Calculated properties

LaAgTi₂O₆ (Fm3̄m) / HSE / calculated band gap: 2.89 eV
Ir₂B (P6₃/mmc) / r²SCAN / share of sunlight that a flat surface absorbs: 33 % / plasmonic quality −ε1/ε2 at 633 nm: 0.01 / reflectance at 633 nm: 56 % / transmittance of daylight through a film 10 nm thick: 18 % / contrast of the reflectance between polarisations at 633 nm: 16 points / mean ε2 of the transitions between bands from 800 to 2500 nm: 25.6